formula  symmetry  case  functional  near-Fermi-level density of states (DOS, window half-width ≈ 0.2 eV) [states/eV per atom]  mean carrier speed at the Fermi energy [10⁵ m/s]
cubic HfPdAgAl  F-43m  at p = 20 GPa  GAM  0.327  4.860